Computed values

Crystal	Symmetry	System	experimental value	Theory	Remark	Calculated largest gap near E<sub>F</sub> [eV]	Calculated energy gap between occupied and unoccupied states [eV]
Al<sub>2</sub>InAs<sub>3</sub>	P3m1	P incorporated on the As sublattice (site 2 of 6), 1-in-24 replacement	-	PBEsol0	-	2.252	2.252
zinc-blende CdS	F-43m	C incorporated on the S sublattice, 1-in-16 replacement	undoped CdS (sphalerite, F-43m): band gap = 2.42 eV (298 K)	HSE	doubtful: the run may have ended in a false, metastable or unconverged electronic or spin state	0.771	0.200